Computed values

[r2SCAN+rVV10] hydroxylated α-cristobalite SiO2(101) (single silanols, 4.9 OH/nm²), reaction O-InMe2* + H → O-InMe* + CH4 (ligand's removal by a hydrogen atom; following O-H* + InMe3 → O-InMe2* + CH4; the grafted In is bonded to one O and one OH of the surface), 1.63 nm² supercell (remark: not checked against measurements; a lower path may exist; an electron probably moves, or a bond changes, on adsorption; the surface has already gained unpaired spins): activation barrier (from the adsorbed state) = 0.12 eV
[rev-vdW-DF2//r2SCAN+rVV10] Ge(111) capped by a monolayer of F, one on each topmost Ge, etch step (*Ge)3GeF + NH3(g) → (*Ge)3Ge(NH2) + HF(g) (NH3 replacing F), 1.25 nm² surface cell (remark: r2SCAN+rVV10 missed its lab check on barriers; the saddle may be that of another motion): activation barrier (from an intermediate) = 0.62 eV, transition-state energy (relative to the separated reactants) = -0.24 eV, reverse barrier (from an intermediate) = 0.18 eV, overall barrier (largest rise from any state to a later one, desorption included) = 1.04 eV
[HSE06-D3(BJ)//r2SCAN+rVV10] Si(100)-(2×1):Cl with one Cl on each dimer atom, etch step (*Si)2SnCl2 + Cl(g) → (*Si)SnCl3 + *Si• (Cl• breaking the Sn-Si back bond, from the Sn side; once the site has reacted with 1 Cl2; Sn in place of the reacting Si atom), 1.18 nm² surface cell (remark: this method missed its lab check on barriers; a structure isn't fully relaxed; includes the strain of a crowded layer; its electronic state is in doubt; semilocal DFT tends to lower or remove radicals' barriers): activation barrier (from the adsorbed state) = 0.14 eV, reverse barrier = 1.47 eV, overall barrier (largest rise from any state to a later one) = 0.14 eV
[HSE06-D3(BJ)//r2SCAN+rVV10] β-Si3N4(0001) terminated with 6.0 NH2 and 6.0 NH groups per nm², reaction N-WCl4* + N2H4 → N-WCl3(NHNH2)* + HCl (co-reactant's ligand exchange; following N-H* + WCl5 → N-WCl4* + HCl; the grafted W is bonded to one N of the surface; one surface proton has also moved), 1.50 nm² surface cell (remark: r2SCAN+rVV10 missed its lab check on barriers; a lower path may exist): activation barrier (from the adsorbed state) = 1.22 eV, transition-state energy (relative to the separated reactants) = 0.22 eV, reverse barrier (from an intermediate) = 1.00 eV, overall barrier (largest rise from any state to a later one, desorption included) = 1.66 eV